| Crystal | Symmetry | System | Functional | Remark | Formation energy E_f [eV] |
|---|---|---|---|---|---|
| chalcopyrite As2CdSi | - | neutral Cd vacancy, cadmium-rich environment | r2SCAN meta-GGA | - | 2.29 |
| LaN2OTa | Fmmm, No. 69 | neutral N vacancy, at (0.19, 0, 0), Wyckoff 8g, in the N-rich regime | r2SCAN meta-GGA | Another defect let the crystal relax to a form that is 4 meV per atom lower, so the crystal is unstable at 0 K, and these numbers are for the undistorted form | 2.23 |
| InSbSe2 | R-3m, No. 166 | neutral Se vacancy, selenium-rich environment | r²SCAN+rVV10 | ends as Sb on Se's site beside a vacancy of Sb | 0.48 |
| alpha-AlHO2 | - | neutral Al vacancy, aluminum-rich environment | r2SCAN meta-GGA | - | 12.74 |
| MgZnO2 | R-3m | neutral O vacancy, O-rich | r2SCAN meta-GGA | - | 5.67 |
| double perovskite Ca3O6W | - | neutral O vacancy, Wyckoff 4e, x = 0.26, y = 0.73, z = 0.43, oxygen-rich growth conditions | r2SCAN meta-GGA | - | 6.40 |
| CdSTe4Zn4 | Imm2, No. 44 | neutral Zn vacancy, Wyck. 4d, frac. coords [0, 0.2, 0.05], Zn-rich regime | r²SCAN+rVV10 | - | 2.59 |
| BaBi2Mo4O16 | C2/c, No. 15 | neutral O vacancy, 8f (0.12, 0.42, 0.33), under oxygen-rich growth conditions | r2SCAN meta-GGA | - | 4.20 |